MnPd2 [Pnma] (+2% biaxial strain in the (001) plane) was studied in DFT-PBEsol, where its cell length a equals 5.506 Å, its unit-cell parameter b equals 4.008 Å, its unit-cell edge length c equals 7.928 Å, its mass density equals 10.16 g cm⁻³, its average nearest-neighbour interatomic distance equals 2.620 Å and its minimum first-shell coordination distance d_min of Mn equals 2.619 Å. Zn2Sc3AlO8 [R-3m] (+1% biaxial strain in the (0001) plane) was studied in DFT-PBEsol, where its cell length a equals 6.162 Å, its unit-cell edge length c equals 14.53 Å, its mass density equals 4.386 g cm⁻³, its average nearest-neighbour interatomic distance equals 1.991 Å, its minimum first-shell coordination distance d_min of Al equals 1.972 Å and its longest center-to-vertex distance in the Al coordination polyhedron equals 1.972 Å.